Calculations on adsorbed Ni(PF3) on Al-terminated Ni2Al3(10-11) with rev-vdW-DF2 yield a shortest bond from adsorbate Ni to surface Al of 2.31 Å, a shortest bond from adsorbate Ni to surface Ni of 2.52 Å, a Ni-P bond length within the adsorbate of 2.03 Å and a F-P bond length within the adsorbate of 1.59 Å.